Simulation summary

compound, symmetry, case, functional, E_vac − E_VBM [eV]
ZnInNO, Pmc21, "(010) surface, 11.6 Å film", HISS+SOC, 6.45
Cs₂PoI₆(111) surface, Fm3̄m, 6.8 Å film, r²SCAN+rVV10, 6.11
Pb2SeO4F2, C2/c, "(001) surface, 8.3 Å film", r²SCAN+rVV10, 6.46
BaSr3Sb2O, I4mm, "(100) surface, 9.9 Å film", TASK, 1.97